Computed values

Calculations on vacancy-assisted Hf migration in PtAl2 in Fm-3m, No. 225 (on Al's site, paired with a vacancy of Al) with r2SCAN (remark: not checked against measurements; activation energies built on it missed their lab check) yield a migration barrier (in all three dimensions) of 1.07 eV and a top of the highest hop in which the guest moves (above the lowest guest-vacancy pair) of 0.86 eV.